Calculated properties

| compound | case | theory | remark | result |
|---|---|---|---|---|
| the aqueous cleavage of the Si-N bond of Si(NH2)3-NHSi(OH)3 (a cluster model of silicon nitride) by water (helped by H3PO4) | 3 further explicit waters, etchant at 1 mol/L, an alternative to the lowest path found, associative path | ωB97M-V/C-PCM//B3LYP-D4 | this method missed its lab check; ωB97M-V's Si-N barriers are far below those from measured etch rates | overall free-energy barrier ΔG‡ (25 °C, largest climb from the reactants or any earlier minimum) 78.3 kJ mol⁻¹ |
| the aqueous cleavage of the Ti-O bond of Ti(OH)3-OTi(OH)3 (a cluster model of TiO2) by F⁻ | 1 further explicit water, etchant at 1 mol/L, a path on which the metal first binds the new group | PBE0-D3(BJ)/SMD//B3LYP-D4 | this method missed its lab check; the metal has fewer neighbors than in many solids, so may react far more easily than its film; the metal may hold too few waters; with so few waters the barrier may be far off; ωB97M-V's barriers on metals are below measured ones; forms with a further bridge, which can be much lower, were left out | overall free-energy barrier ΔG‡ (25 °C, largest climb from the reactants or any earlier minimum) 46.5 kJ mol⁻¹; decadic logarithm of the Eyring–Polanyi rate per bond in s⁻¹ at 25 °C with etchant at 1 mol dm⁻³ 4.6 |
| H$_3$PO$_4$-mediated Ge–O bond scission in the GeO$_2$ model cluster Ge(OH)$_3$-OGe(OH)$_3$ in water | 4 extra explicit H2O, [etchant] = 1 M, associative pathway | r2SCAN-D4/SMD//B3LYP-D4 | this method missed its lab check | overall free-energy barrier ΔG‡ (25 °C, largest climb from the reactants or any earlier minimum) 25.8 kJ mol⁻¹; decadic logarithm of the Eyring–Polanyi rate per bond in s⁻¹ at 25 °C with etchant at 1 mol dm⁻³ 8.3 |
| Si–O bond-breaking reaction of the HF$_2$⁻ anion with the titanium silicate cluster Si(OH)$_3$-OTi(OH)$_3$ in water | 3 extra explicit H2O, [etchant] = 1 M, associative pathway | ωB97M-V/SMD//B3LYP-D4 | this method missed its lab check; the metal has fewer neighbors than in many solids, so may react far more easily than its film; the metal may hold too few waters; forms with a further bridge, which can be much lower, were left out | overall free-energy barrier ΔG‡ (25 °C, largest climb from the reactants or any earlier minimum) 34.8 kJ mol⁻¹; decadic logarithm of the Eyring–Polanyi rate per bond in s⁻¹ at 25 °C with etchant at 1 mol dm⁻³ 6.7 |
| aqueous oxidation of the Si-Sb bond of SiH2(OH)-SbH2 (a cluster model of antimony-doped silicon) by ClO⁻ | +3 explicit H₂O, c(etchant) = 1 mol/L, stepwise oxidation, alternative to the most favorable path found | PBE0-D3(BJ)/SMD//B3LYP-D4 | this method missed its lab check; only the oxidant's O transfer was searched, and its Cl transfer may be much faster | overall free-energy barrier ΔG‡ (25 °C, largest climb from the reactants or any earlier minimum) 39.7 kJ mol⁻¹ |
| HCl-mediated Ga–N bond scission in the GaN model cluster GaCl$_2$(H$_2$O)-NHGa(OH)$_2$(H$_2$O) in water | 1 M pre-complexed etchant, +3 explicit H2O, new metal-ligand bond forms first | r2SCAN-D4/SMD//B3LYP-D4 | this method missed its lab check; the metal has fewer neighbors than in many solids, so may react far more easily than its film; the metal may hold too few waters; ωB97M-V's barriers on metals are below measured ones; forms with a further bridge, which can be much lower, were left out | overall free-energy barrier ΔG‡ (25 °C, largest climb from the reactants or any earlier minimum) 65.3 kJ mol⁻¹; log10 of the Eyring rate constant per bond (s⁻¹) at 25 °C and 1 M preassociated etchant 1.3 |
| the aqueous oxidation of the Si-Si bond of SiH(OSiH3)(SiH3)-SiH3 (a cluster model of silicon's native oxide) by ClO⁻ | 3 further explicit waters, etchant at 1 mol/L, one-step oxidation | LC-ωPBE-D3(BJ)/SMD//B3LYP-D4 | this method missed its lab check; only the oxidant's O transfer was searched, and its Cl transfer may be much faster | overall free-energy barrier ΔG‡ (25 °C, largest climb from the reactants or any earlier minimum) 51.8 kJ mol⁻¹; decadic logarithm of the Eyring–Polanyi rate per bond in s⁻¹ at 25 °C with etchant at 1 mol dm⁻³ 3.7 |
| the aqueous oxidation of the Si-H bond of Si-H on the dimer of a nine-atom cage cut from Si(100) and capped with H (a cluster model of silicon) by peracetic acid with HF | 3 further explicit waters, etchant at 1 mol/L, its parts already together, one-step oxidation | PBE0-D3(BJ)/SMD//B3LYP-D4 | this method missed its lab check; another saddle is lower in this method | overall free-energy barrier ΔG‡ (25 °C, largest climb from the reactants or any earlier minimum) 112.2 kJ mol⁻¹; log10 of the Eyring rate constant per bond (s⁻¹) at 25 °C and 1 M preassociated etchant -6.9 |
| the aqueous cleavage of the Ge-O bond of Ge(OH)3-OH by acid hydrolysis with H3O⁺ | 3 further explicit waters, etchant at 1 mol/L, associative path | ωB97M-V/SMD//B3LYP-D4 | this method missed its lab check; probably too high, as the hydronium must stay beside the bond | overall free-energy barrier ΔG‡ (25 °C, largest climb from the reactants or any earlier minimum) 45.9 kJ mol⁻¹; decadic logarithm of the Eyring–Polanyi rate per bond in s⁻¹ at 25 °C with etchant at 1 mol dm⁻³ 4.7; log10 of the dilute-limit bimolecular TST rate constant per bond in M⁻¹ s⁻¹ at 25 °C 4.7 |
| aqueous acid attack by H$_3$O⁺ on cluster-modeled Ta$_2$O$_5$ (TaO(OH)$_2$-OTaO(OH)$_2$) with hydrolytic Ta-O bond rupture | hydrolytic pathway, 1 M etchant, 6 added explicit waters | ωB97M-V/SMD//B3LYP-D4 | this method missed its lab check; the metal has fewer neighbors than in many solids, so may react far more easily than its film; the metal may hold too few waters; ωB97M-V's barriers on metals are below measured ones; forms with a further bridge, which can be much lower, were left out | overall free-energy barrier ΔG‡ (25 °C, largest climb from the reactants or any earlier minimum) 66.2 kJ mol⁻¹; decadic logarithm of the Eyring–Polanyi rate per bond in s⁻¹ at 25 °C with etchant at 1 mol dm⁻³ 1.2 |
| aqueous-phase scission by HF of the Al–N linkage in the [Al(OH)$_3$–NH$_2$]⁻ cluster representing AlN in basic solution | extra explicit waters: 3, etchant: 1 M, path: new group binds to the metal first | ωB97M-V/C-PCM//B3LYP-D4 | this method missed its lab check; the metal has fewer neighbors than in many solids, so may react far more easily than its film; the metal may hold too few waters; ωB97M-V's barriers on metals are below measured ones | overall free-energy barrier ΔG‡ (25 °C, largest climb from the reactants or any earlier minimum) 16.3 kJ mol⁻¹; decadic logarithm of the Eyring–Polanyi rate per bond in s⁻¹ at 25 °C with etchant at 1 mol dm⁻³ 9.9 |
| Si(OH)$_3$–CH$_3$ + F⁻(aq) (Si–C cleavage, low-k OSG cluster model) | 4 extra explicit H2O, [etchant] = 1 M, associative pathway | PBE0-D3(BJ)/SMD//B3LYP-D4 | this method missed its lab check | overall free-energy barrier ΔG‡ (25 °C, largest climb from the reactants or any earlier minimum) 156.1 kJ mol⁻¹; decadic logarithm of the Eyring–Polanyi rate per bond in s⁻¹ at 25 °C with etchant at 1 mol dm⁻³ -14.6 |